Hf$_{2}$WPt (Fm$\bar{3}$m); DFT-PBEsol; ΔH$_{f}$ -0.49 eV per atom